{"compound": "Hf₂SeS₃", "space_group": "Pm", "method": "rVV10", "formation energy [eV/atom]": -1.59}
{"compound": "Sr₂CaPt₆PdB₂", "space_group": "P1̄", "system": "neutral Sr vacancy (V_Sr), cell size N_atoms = 36", "method": "GGA-PBEsol", "density of states within about 0.4 eV of the Fermi level [states/eV per atom]": 0.302}
{"compound": "HfTa₂Si₂", "space_group": "P4/mbm", "system": "neutral Ta vacancy (V_Ta), cell size N_atoms = 30", "method": "r²SCAN", "density of states within about 0.4 eV of the Fermi level [states/eV per atom]": 0.317}
{"compound": "PbSn2Te3", "space_group": "Immm", "system": "(010) surface, 6.3 Å film", "method": "GGA-PBEsol", "surface energy [J/m2]": 0.19}